Simulation summary

| Compound | Space group | System | Method | Remark | Result |
|---|---|---|---|---|---|
| Hg₉Cd₃Mg₃P₂Te₁₃ | Cm | close pair | HSE06 | - | calculated largest eigenvalue gap in the neighborhood of the Fermi level 0.541 eV; calculated occupied-unoccupied gap 0.000 eV |
| Mg2CdZnS4 | I-42m | Hg substituting for Cd, 1 in 5 | HSE06 | - | calculated largest eigenvalue gap in the neighborhood of the Fermi level 3.271 eV; calculated occupied-unoccupied gap 3.271 eV |
| BiSbTe3 | Pmn21 | Zr substituting for Bi (6-fold site), 1 in 8 | HSE06+D3(BJ) | - | calculated largest eigenvalue gap in the neighborhood of the Fermi level 0.729 eV; calculated occupied-unoccupied gap 0.000 eV |
| TiSi₂ | P3₂12 | Mg_{Ti}, 1 in 9 | LDA | doubtful: it includes the strain energy of another functional's geometry | substitution energy 2.95 eV |
| Ge5Si9C2 | Pm | neutral C vacancy (next to 4 Si), 32-atom cell, from the pure elements | SOGGA11 | doubtful: it includes the strain energy of another functional's geometry | formation energy 0.49 eV |
| Cu2Au6In | Immm | - | r²SCAN | - | formation enthalpy -0.06 eV atom⁻¹ |
| BeSrAsH | P3m1 | (112̄0)-oriented surface, 5.9 Å film | r2SCAN+D3(BJ) | - | CBM depth below vacuum 2.94 eV |
| Mo₂TaBC | Pmc2₁ | - | HSE06 | doubtful: it includes the strain energy of another functional's geometry | formation enthalpy -0.10 eV atom⁻¹ |
| MnMoNbTa | F4̄3m | neutral Mn_{Mo}, 32-atom cell, from the pure elements | WC | doubtful: it includes the strain energy of another functional's geometry | formation energy -0.01 eV |
| In₃AlRh₂Ir₂Fe₄Hf₄ | Fmm2 | - | rev-vdW-DF2 | doubtful: it includes the strain energy of another functional's geometry | formation enthalpy -0.52 eV atom⁻¹ |
| ZnCdMg₂Se₄ | I4̄2m | (1 0 0)-oriented surface, 11.8 Å film | PBEsol | - | ionization energy 5.96 eV |
| Al₂Cu₂Ni | Cm | (0 1 0)-oriented surface, 5.3 Å film | HISS | doubtful | average DOS within approximately ±0.2 eV of the Fermi level 0.265 states/eV per atom |